Simulation summary

LDA predicts that a substitutional hydrogen atom (H_{Ge}) in hexagonal-diamond germanium (space group #194) (substituted fraction x = 1/48) has a substitution energy E_sub of 1.8 eV. PBEsol predicts that a carbon atom occupying an oxygen lattice site (C_{O}) (4-fold site) in perovskite GaYO₃ (space group #62) (substituted fraction x = 1/24) has a substitution energy E_sub of 8.7 eV. r2SCAN gives an indium atom occupying an antimony lattice site (In_{Sb}) (site 1 of 2) in Bi₂Y₆Sb₃Te (space group #2) (substituted fraction x = 1/9) a substitution energy E_sub of 2.2 eV. MS-B86bl gives N substituting for O (3-fold site) in V2O5 (space group C2/m) (1 in 20) (remark: doubtful: it includes the strain energy of another functional's geometry) a substitution energy E_sub of 4.5 eV. PET-OMAD-S (machine-learned potential) predicts that a chlorine atom occupying a selenium lattice site (Cl_{Se}) (site 3 of 3) in GaIn₆Te₄Se₃ (space group #8) (substituted fraction x = 1/9) (remark: doubtful) has a substitution energy E_sub of -0.3 eV. r2SCAN-L predicts that a nickel atom occupying an aluminum lattice site (Ni_{Al}) (site 2 of 3) in Al₄Pd₃PtLa₂ (space group #115) (substituted fraction x = 1/16) (remark: doubtful: it includes the strain energy of another functional's geometry) has a substitution energy E_sub of 1.2 eV. N12 predicts that a bismuth atom occupying a niobium lattice site (Bi_{Nb}) (site 1 of 3) in V₂Nb₃CN₄ (space group #156) (substituted fraction x = 1/12) (remark: doubtful: it includes the strain energy of another functional's geometry) has a substitution energy E_sub of 7.0 eV. r2SCAN gives Mn substituting for Cd in Cd2GeAs4 (space group Pnma) (1 in 8) a substitution energy E_sub of -0.1 eV. PBEsol predicts that Mg substituting for Zn (12-fold site) in YPd4Zn8 (space group C2/m) (1 in 16) has a substitution energy E_sub of 0.0 eV. r2SCAN predicts that a zinc atom occupying a zirconium lattice site (Zn_{Zr}) in ZrSiO₄ (zirconium silicate) (space group #141) (substituted fraction x = 1/6) has a substitution energy E_sub of 12.3 eV. PET-OMat-S (machine-learned potential) predicts that a germanium atom occupying an iridium lattice site (Ge_{Ir}) in CsCl-type AlIr (substituted fraction x = 1/16) has a substitution energy E_sub of 3.4 eV. r2SCAN+SOC gives an aluminum atom occupying a germanium lattice site (Al_{Ge}) in In₃CoSc₃Ge₂ (space group #157) (substituted fraction x = 1/6) (remark: doubtful: it includes the strain energy of another functional's geometry) a substitution energy E_sub of 0.5 eV.